TaMnB<sub>4</sub> (R3m, #160), neutral manganese vacancy, under +1% of biaxial strain in the (0001) plane, 24-atom cell; PBEsol; mean radial displacement of the defect's first coordination shell (positive outward) -0.033 Å; maximum host-atom displacement 0.075 Å